DFT results

HISS run on Hf_Zn defect near the interface between amorphous HfO2 and the amorphous InGaZn4O7 beneath it, 2.1 angstroms inside the InGaZn4O7 (amorphous) from interface 1 (remark: one site in one model; shallow levels aren't counted) finished: most stable charge state over the full EF range of the a-InGaZn4O7 bandgap = 2 e
DFT-r2SCAN run on O vacancy with added H and F near the interface of amorphous Al2O3 on amorphous InGaZn4O7, 0.1 angstroms inside the Al2O3 (amorphous) from interface 1 (remark: one site in one model; shallow levels aren't counted) finished: most stable charge state over the full EF range of the a-InGaZn4O7 bandgap = 2 e